| formula | space group | theory | formation enthalpy [eV per atom] |
|---|---|---|---|
| HfTiVN3 | P3m1 | PET-OMAD-S (machine-learned potential) | -1.66 |